Computed values

| formula | symmetry | system | method | remark | result |
|---|---|---|---|---|---|
| TaB2 | P6/mmm | interstitial F, most stable site, F next to 1 B, F taken from F2 gas | r²SCAN+rVV10 on rescaled r²SCAN geometries | not checked against measurements; the real crystal is probably full of vacancies, unlike this ideal one | heat of solution without zero-point correction 3.19 eV; E_sol incl. r2SCAN ZPE 3.24 eV |
| an extra Ge atom in amorphous Si2N2O | - | charge +1, Fermi level at mid-gap, mean over cells' lowest sites | DFT (r2SCAN) | not checked against measurements; a learned potential made the glass; the guest binds to a flaw of the glass in some cells | solution energy referenced to bulk Ge 2.66 eV; solution energy relative to an isolated Ge atom -1.22 eV |
| titanium aluminum nitride (Ti2AlN) | No. 194 | antimony-on-nitrogen substitution | PBEsol on r²SCAN geometries | not checked against measurements | solution energy of Sb relative to bulk Sb and N2 9.63 eV |
| Hf | No. 194 | chromium interstitial | DFT (r2SCAN) | not checked against measurements | solution energy of Cr relative to bulk Cr 2.96 eV |
| amorphous TiSi2O6 network | - | one Kr atom, at one cell's lowest site, centred 3.07 Å from the nearest atom of the undisturbed glass, closest contact Kr to O 3.17 Å | PBE0-D3(BJ) on r²SCAN+rVV10 geometries | not checked against measurements; a learned potential made the glass | incorporation energy relative to the isolated gas species (negative if bound) -0.28 eV |
| titanium silicide (Ti5Si3) | No. 193 | iridium-on-silicon substitution, rich limits set by the pure elements or spontaneous vacancies, ignoring other compounds | RPBE on r²SCAN geometries | not checked against measurements | dissolution energy of Ir from bulk Ir (Ti-rich) -1.27 eV; dissolution energy of Ir from bulk Ir (Si-rich) 0.74 eV |
| titanium silicide (TiSi2) | No. 63 | B bound to the Si vacancy, the lowest of the inequivalent Si sites, B next to 2 Si and 6 Ti, including the vacancy's formation, B taken from B2H6 with release of H2, removed Si referred to the pure element | r²SCAN+rVV10 on rescaled r²SCAN geometries | not checked against measurements | heat of solution without zero-point correction 0.38 eV; E_sol incl. r2SCAN ZPE 0.02 eV |
| titanium aluminum carbide (Ti2AlC) | No. 194 | phosphorus interstitial, most stable site, P next to 3 Al and 6 Ti, P taken from P2 gas | PBEsol on rescaled r²SCAN geometries | not checked against measurements | heat of solution without zero-point correction -1.66 eV; E_sol incl. r2SCAN ZPE -1.63 eV |